First-principles data

Formula  Space group  Case  Functional  Remark  Result
ThCl4  I41/a  (100) surface, 9.7 Å film  HSE06 hybrid DFT  -  average nearest-neighbour interatomic distance 2.708 Å; film thickness (nucleus to nucleus) 10.58 Å; shortest interatomic distance 2.540 Å
monoclinic B6As5Sb  Pm  Al_B (site 6 of 6), 1 in 24  HSE06 hybrid DFT  -  theoretical widest gap in the density of states around EF 1.480 eV; theoretical HOMO-LUMO gap 1.480 eV
MgAg2Cu  I-4m2  (100) surface, 9.8 Å film  HSE06 hybrid DFT  -  work function φ 3.84 eV
rhombohedral YFeGe2  R-3m  (11-20) face, 8.0 Å film  v2-sregTM  not the ground state  net spin moment 0.46 μB/atom
orthorhombic CoPt2  Cmcm  (001) face, 9.5 Å film  DFT-LDA  -  net spin moment 0.81 μB/atom
orthorhombic Sc6Ir5  Immm  -  DFT (PBEsol)  -  Debye temperature from elastic wave velocities 319.2 K
tetragonal Na2AgPO4  I-42m  (100) face, 4.8 Å film  DFT (PBEsol)  -  surface energy per unit area 0.41 J/m²
Bi3InSb2Te9  -  Hf substituting for Sb (site 2 of 2) in a sheet, 1 in 4  r2SCAN meta-GGA  doubtful  work function φ 4.58 eV
B4P3As  P3m1  (11-20) surface, 4.8 Å film  r2SCAN meta-GGA  -  conduction band minimum below the vacuum level 5.51 eV
G-phase MnAl12  -  Pd_Al, 1 in 24  rev-vdW-DF2  -  mean density of states in a window of roughly ±0.4 eV centred on EF 0.379 states/eV per atom
Ti4CuGa5  P4/m  (110) surface, 4.4 Å film  r2SCAN meta-GGA  -  work function φ 3.80 eV
monoclinic Ta4Nb3VC8  P2/m  neutral C_i, 32-atom cell  r2SCAN meta-GGA  -  mean density of states in a window of roughly ±0.4 eV centred on EF 0.341 states/eV per atom
CrIr5  P-62m  (10-10) surface, 16.2 Å film  SevenNet-l3i5 (machine-learned potential)  -  surface energy per unit area 3.15 J/m²
tetragonal MgNi4P2  P42/mnm  Cd_Mg, 1 in 4  r2SCAN meta-GGA  -  lattice parameter a 7.005 Å; c 3.464 Å; avg. dopant–NN distance (14 neighbors) 2.864 Å; per-atom volume change ΔV/V0 0.967 %
rhombohedral BaSrPtZn  R3m  -  HSE06 hybrid DFT  doubtful  average band velocity magnitude at EF 4.206 10⁵ m/s
orthorhombic CsTe  Pbam  P_Te, 1 in 16  r2SCAN meta-GGA  -  substitution energy 1.91 eV
Sc2NiAg  P4/mmm  (110) surface, 4.5 Å film  PBEsol+DMFT  -  largest screened d-shell local moment in the paramagnetic phase 0.000 μB; largest instantaneous d-shell moment m_inst 1.020 μB; quasiparticle mass enhancement factor m*/mb 1.023
monoclinic TaMnTe2  P21/c  -  PBEsol+DMFT  -  largest screened d-shell local moment in the paramagnetic phase 1.186 μB; largest instantaneous d-shell moment m_inst 2.317 μB; quasiparticle mass enhancement factor m*/mb 2.068
tetragonal Hf2CrSi2  P4/mbm  -  PBEsol+DMFT  -  largest screened d-shell local moment in the paramagnetic phase 0.581 μB; largest instantaneous d-shell moment m_inst 2.067 μB; quasiparticle mass enhancement factor m*/mb 1.355
rhombohedral Lu2O3 (lutetium oxide)  R-3c  (10-11) face, 9.2 Å film  DFT (PBEsol)  -  ionization potential 5.07 eV
Li2Cu2TeO6  C2/m  neutral Cu vacancy, 33-atom cell  r²SCAN+D3(BJ)-ATM  -  theoretical widest gap in the density of states around EF 1.057 eV; theoretical HOMO-LUMO gap 0.000 eV
monoclinic Ca2Ir2InSn3  Cm  (010) face, 10.8 Å film  SOGGA  -  theoretical band gap Eg 0.00 eV
tetragonal ThOPo  P4/nmm  nanosheet, 2 layers  HSE06+D3(BJ)  -  ionization potential 5.39 eV
MgZrRh  Pnma  (001) surface, 16.3 Å film  DFT (PBEsol)  -  mean density of states in a window of roughly ±0.2 eV centred on EF 0.696 states/eV per atom